First-principles data

| crystal | space group | system | method | remark | surface energy γ [J/m^2] | lab value |
|---|---|---|---|---|---|---|
| Ga₃PAsSb | P3m1 | (11-20) surface plane, 8.1-Å-thick slab | DFT-PBEsol | - | 0.58 | - |
| MgGeO₃ | C2/m | (100) surface plane, 10.7-Å-thick slab | MACE-MPA-0+D3(BJ) (machine-learned potential) | - | 1.12 | - |
| bcc In | - | (110) surface plane, 8.1-Å-thick slab | PBE+D3 | doubtful: it includes the strain energy of another functional's geometry | 0.45 | In (phase not stated): mean surface energy = 0.674 J/m² (high temperature, printed temperature unit doubtful) |
| Ti₅ZrN₆ | C2/m | (100) surface plane, 12.8-Å-thick slab | vdW-DF-C09 | doubtful: it includes the strain energy of another functional's geometry | 2.08 | - |
| ordered W₀.₅Mo₀.₅Si₂ | C2/m | (100) surface plane, 7.8-Å-thick slab | PET-OMat-S (machine-learned potential) | - | 2.18 | - |
| white tin (Sn) | - | (110) surface plane, 10.5-Å-thick slab | DFT-PBE | - | 0.48 | Sn (I41/amd): mean surface energy = 0.673 J/m² (at melting point, in vacuum, zero creep) |
| Ga₃AsSb₂ | P3m1 | (11-20) surface plane, 8.6-Å-thick slab | PET-OMAD-S (machine-learned potential) | - | 0.51 | - |
| InNi₂Sb | Pmn2₁ | (100) surface plane, 3.8-Å-thick slab | DFT-PBEsol | - | 1.11 | - |
| HfTiN2 | P4/mmm | (110) surface, 4.3 Å film | PET-MAD-S 1.6 (machine-learned potential) | - | 1.49 | - |
| InScO₃ | R-3 | (0001) surface plane, 19.2-Å-thick slab | MACE-MPA-0+D3(BJ) (machine-learned potential) | - | 1.69 | - |
| ordered In₀.₂₅Ga₀.₂₅Al₀.₅N | Cm | (010) surface plane, 6.5-Å-thick slab | DFT-PBE | - | 1.62 | - |
| MnP-type ZrTe | Pnma | (010) surface plane, 3.8-Å-thick slab | PET-OMat-S (machine-learned potential) | - | 0.67 | - |
| AgSrAs | P6₃/mmc | (11-20) surface plane, 4.4-Å-thick slab | DFT (r2SCAN) | doubtful: it includes the strain energy of another functional's geometry | 0.86 | - |
| SnPb₂Se₃ | P-3m1 | (11-20) surface plane, 6.4-Å-thick slab | DFT-PBEsol | - | 0.56 | - |
| orthorhombic PbCsBr₃ | - | (010) surface plane, 9.1-Å-thick slab | DFT (r2SCAN) | doubtful: it includes the strain energy of another functional's geometry | 0.19 | - |
| GeSb₂Se₂Te₂ | R-3m | (11-20) surface plane, 8.5-Å-thick slab | DFT-PBEsol | - | 0.35 | - |
| Fe₂BaPAs | I4mm | (100) surface plane, 7.7-Å-thick slab | revPBE | doubtful: it includes the strain energy of another functional's geometry | 1.21 | - |
| NaKGe₇ | P3m1 | (11-20) surface plane, 9.4-Å-thick slab | PET-OMAD-S (machine-learned potential) | - | 0.51 | - |
| cubic GaP | - | (110) surface plane, 5.8-Å-thick slab | DFT-PBEsol | doubtful: it includes the strain energy of another functional's geometry | 0.93 | surface energy = 1.9 J/m² (zinc-blende, (110) face) |
| CrWGe₂Si₂ | Amm2 | (010) surface plane, 6.9-Å-thick slab | DFT-PBE | doubtful | 1.78 | - |
| ordered In₀.₇₅Al₀.₂₅P₀.₅As₀.₅ | Cm | (010) surface plane, 8.3-Å-thick slab | PET-OMAD-S (machine-learned potential) | - | 0.64 | - |
| SrCd2As2 | P-3m1 | (10-11) surface, 6.8 Å film | DFT-PBEsol | - | 0.44 | - |
| CuLiO | I4/mmm | (110) surface plane, 18.1-Å-thick slab | rigid-ion Morse (force field) | - | 0.32 | - |
| LiOsO3 | R-3c | (11-20) surface, 7.6 Å film | DFT (r2SCAN) | - | 1.46 | - |
| TiInAs₂ | P3m1 | (11-20) surface plane, 6.3-Å-thick slab | PET-OMat-S (machine-learned potential) | - | 0.39 | - |
| WC-type TaN | - | (11-20) surface plane, 10.3-Å-thick slab | PET-OMat-S (machine-learned potential) | - | 2.58 | - |
| hexagonal close-packed Rh | - | (10-11) surface plane, 10.4-Å-thick slab | DFT (LDA) | doubtful: it includes the strain energy of another functional's geometry | 2.72 | - |
| beta-Co | - | (110) surface plane, 4.9-Å-thick slab | CHGNet 0.3.0 (machine-learned potential) | - | 1.74 | Co (Fm-3m): mean surface energy = 2.282 J/m² (high temperature, near melting point) |
| ordered Ge₀.₅Sn₀.₅C | R3m | (11-20) surface plane, 5.1-Å-thick slab | PET-MAD-S 1.6 (machine-learned potential) | - | 0.79 | - |
| Ni2GeSi | P21/m | (010) surface, 10.1 Å film | DFT-PBEsol | - | 1.89 | - |
| ordered Mg₀.₅Zn₀.₅Se | R3m | (11-20) surface plane, 8.3-Å-thick slab | PBE+D3 | doubtful: it includes the strain energy of another functional's geometry | 0.55 | - |
| In2SbBi | P21/m | (010) surface, 4.8 Å film | DFT (LDA) | doubtful: it includes the strain energy of another functional's geometry | 0.48 | - |